DFT results

α-cristobalite SiO2(101) with 4.9 F per nm², etch step (*O)SiF3 + ClF3(g) → *OClF2 + SiF4(g) (ClF3 breaking the last Si-O back bond; once the site has reacted with 2 HF), 1.63 nm² cell by r²SCAN+rVV10 (remark: other bonds change too) → vacuum-aligned highest occupied level of the product slab, free of gaseous products -9.02 eV, bottom of the slab's unoccupied states relative to vacuum at the end of the step, with any evolved gas removed -5.21 eV, Δμ⊥ per cell (outward positive, post-step minus pre-step surface, any gas product gone) -0.04 e Å
amorphous Si3N4 surface bearing 4.3 fluorine atoms and 4.3 NH groups per square nanometer, etch step (*N)2(*NH)SiF + HF(g) + HF(g) → (*N)(*NH)SiF2 + *NH + HF(g) (HF breaking the Si-N back bond (to *N), with a second HF as the proton's relay), Si site with initial bond lengths Si-F 1.59 Å and Si-N 1.69, 1.80, 1.84 Å, breaking the 1.80 Å bond, 1.16 nm² cell by r²SCAN+rVV10 (remark: a ligand bridges two atoms, which the equation doesn't show; its edge-sharing tetrahedra may be unusually reactive; one patch of a glass that a learned potential made; one site of one small amorphous model; the surface is metastable, as it has a lower form) → vacuum-aligned highest occupied level of the product slab, free of gaseous products -6.34 eV, bottom of the slab's unoccupied states relative to vacuum at the end of the step, with any evolved gas removed -2.06 eV, Δμ⊥ per cell (outward positive, post-step minus pre-step surface, any gas product gone) -0.02 e Å
dimerized Si(100)-(2×1) with one terminal Si-H bond per dimer atom, etch step H2O2(g) → H2O (near the surface, with no covalent bond to it) + O (on the site's neighbour Si and a further Si), with the surface's Si-Si parted (the first reaction of H2O2 near the C-Si back bond of (*Si)2(*SiH)CH; C in place of the reacting Si atom), cell area 1.18 nm² by r²SCAN+rVV10 (remark: its k-points omit Γ, so the gap may be too wide) → slab valence band maximum (VBM) including surface states, relative to vacuum, before reaction -5.20 eV, pre-reaction lowest unoccupied energy level of the slab with respect to vacuum -3.55 eV
H/Ge(111) at a coverage of one H on every top-layer Ge atom, etch step (*Ge)SiF3 → *GeF + SiF2(g) (SiF2 leaving), cell area 1.25 nm² by r²SCAN+rVV10 (remark: its k-points omit Γ, so the gap may be too wide) → slab valence band maximum (VBM) including surface states, relative to vacuum, before reaction -5.08 eV, pre-reaction lowest unoccupied energy level of the slab with respect to vacuum -3.59 eV, vacuum-aligned highest occupied level of the product slab, free of gaseous products -4.99 eV, bottom of the slab's unoccupied states relative to vacuum at the end of the step, with any evolved gas removed -3.50 eV